Calculated properties

clean Co(0001), Pt atom (in C7H10Pt; bonded to 3 C, and to 3 Co of the surface) of reacted Pt(MeCp)Me3 (split into C7H10Pt (on Co) and 2 × CH3 (on Co)), adsorbate coverage of 1.19 per nm² by r²SCAN+rVV10 (remark: other products may be lower) → smallest bond length d(Pt–C) 2.08 angstrom, Pt-C bond length (max) 2.27 angstrom, minimum Pt–Co bond distance to the substrate 2.36 angstrom, longest adsorbate–surface Pt–Co bond 2.67 angstrom, perpendicular height above the outermost heavy atom of the adsorbate-free substrate 2.1 angstrom